Calculated properties

## Cu2SiSe3(010)/indium arsenide (110) heterostructure
r2SCAN+rVV10 with HSE06 band edges results
valence band offset Ev(film) − Ev(substrate): -0.09 eV
conduction band offset Ec(film) − Ec(substrate): 1.03 eV

## AgCd on amorphous Al2O3
r²SCAN results
remark: a learned potential made the glass; this method failed a lab check: effective work function on HfO₂
effective gate work function φm,eff: 4.033 eV

## Imma SiB3(100) on P42/mnm FeGa3(001)
r2SCAN+rVV10 results
work of separation per unit area: 3.22 J m⁻²
shortest interatomic distance across the interface: 2.04 Å
interface dipole barrier: 0.92 eV

## P-4m2 InGaP2(112) [zincblende (110)] on P-4m2 Ga2AsP(112) [zincblende (110)], fit 2
r2SCAN+rVV10 with dielectric-dependent hybrid r2SCAN band edges results
remark: not checked against measurements
valence band offset Ev(film) − Ev(substrate): -0.17 eV
conduction band offset Ec(film) − Ec(substrate): -0.11 eV

## Zn0.9375Cd0.0625S0.375Te0.625/AlAsSb (31.25% Sb) heterojunction, (110) orientation, at the in-plane lattice constant of InP
HSE06 + SOC results
remark: this method failed a lab check: barrier for electrons
conduction band offset Ec(second layer) − Ec(first layer): 0.194 eV

## hydrogen interstitial at the Sc3Si5(11-20)/Si(001) interface, 1.12×10¹⁴ cm⁻²
HSE results
remark: an idealized interface; the same calculation in r2SCAN failed its lab check
energy of an interstitial in bulk Si relative to the main interface site: 1.85 eV
energy of an interstitial at the interface relative to the main interface site: 0.00 eV
energy difference, bulk interstitial in Sc3Si5 minus principal interface site: 0.16 eV

## film of molybdenum diselenide (0001) on strontium metaniobate (101)
r2SCAN+rVV10 results
work of separation per unit area: 0.29 J m⁻²
shortest interatomic distance across the interface: 2.88 Å
interface dipole barrier: -0.28 eV

## hexagonal niobium nitride (10-11) on top of germanium monosulfide (100)
r2SCAN+rVV10 with HSE06 band edges results
remark: this method failed a lab check: a barrier's change between two metals on one substrate
n-type barrier height: 0.07 eV
p-type barrier height: 1.62 eV

## thallium(0001)/molybdenum disilicide-type tungsten disilicide (101)
r2SCAN+rVV10 results
interface separation energy: 1.41 J m⁻²
work of adhesion (limited to the metal's work of cohesion): 0.94 J m⁻²
equilibrium wetting angle θeq: 0 degrees
equilibrium interfacial distance d0: 2.32 Å

## chromium antimonide (0001) on top of RbLuSe2(0001)
r2SCAN+rVV10 with HSE06 band edges results
remark: this method failed a lab check: a barrier's change between two metals on one substrate
n-type barrier height: 2.67 eV
p-type barrier height: -0.01 eV

## palladium antimonide/AlGaN2(000-1) contact
r²SCAN results
γ_int: 2.13 J m⁻²

## InAlN (6.25% In)/gallium nitride heterojunction, (0001) orientation, at the in-plane lattice constant of AlN
HSE06 + SOC results
conduction band offset Ec(second layer) − Ec(first layer): -0.968 eV
calculated bandgap of the first layer: 4.974 eV
calculated bandgap of the second layer: 3.325 eV

## zinc selenide (100)/K2MgH4(001) heterostructure
r2SCAN+rVV10 with HSE06 band edges results
valence band offset Ev(film) − Ev(substrate): 1.15 eV
conduction band offset Ec(film) − Ec(substrate): -1.11 eV

## a-MgO/germanium
r2SCAN with hybrid band edges, after melting in r2SCAN results
remark: this method failed its lab check
conduction-band offset ΔEc (barrier for electrons): 1.591 eV
valence-band offset ΔEv (barrier for holes): 3.452 eV
experiment: the interface of Ge with MgO: conduction band offset 3.48 eV (MgO's edge is the higher, from measured valence offset and band gaps 7.83 and 0.67 eV, XPS core-level), valence band offset 3.68 eV (Ge's edge is the higher, MgO film on n-type Ge(001), XPS core-level)

## F-43m AlP(110) on I-42d ZnSiAs2(110)
r2SCAN+rVV10 with dielectric-dependent hybrid r2SCAN band edges results
remark: not checked against measurements
valence band offset Ev(film) − Ev(substrate): -1.13 eV
conduction band offset Ec(film) − Ec(substrate): -0.35 eV

## CuPd(110)/zircon-type hafnium silicate (101)
r2SCAN+rVV10 results
remark: this method failed a lab check: a work of adhesion's change between two substrates
interface separation energy: 1.34 J m⁻²
work of adhesion (limited to the metal's work of cohesion): 1.34 J m⁻²
equilibrium wetting angle θeq: 108 degrees